First-principles data

When K2CrCl2Br2 (space group I4/mmm) is calculated with DFT (r2SCAN), the magnetic moment per atom is 0.57 μB per atom.

We ran DFT (PBEsol) on CaEuFe$_4$Si$_4$ (space group No. 65) (-3% biaxial strain in the (010) plane) and found that its magnetic moment per atom is 1.02 μB per atom.